{"formula": "4H-SiC", "sg": "P63mc", "case": "Al on Si's site next to C on Si's site, 4H polytype, charge 0, spin 1/2, on the quasi-cubic site of Si and the quasi-cubic site of Si, about C1 symmetry, nucleus: C with 1 C at 1.68 Å and 3 Si at 1.93 to 1.94 Å, 2.6 Å from the atom with the most spin", "xc": "PBEsol on HSE06 geometries", "isotropic ¹³C hyperfine coupling constant [MHz]": 16.6, "dipolar ¹³C hyperfine coupling constant T (A∥ = a_iso + 2T) [MHz]": 4.65, "Voronoi atomic spin population ρ [electrons]": 0.042}
{"formula": "cubic diamond (C)", "case": "substitutional Zn (ZnC), charge +1, spin 3/2, about Td symmetry, nucleus: C with 3 C at 1.50 Å and 1 Zn at 1.82 Å, with the most spin, mean of 4 alike", "xc": "DD-PBE0 on HSE06 geometries", "isotropic ¹³C hyperfine coupling constant [MHz]": 15.3, "dipolar ¹³C hyperfine coupling constant T (A∥ = a_iso + 2T) [MHz]": 15.3, "Voronoi atomic spin population ρ [electrons]": 0.377}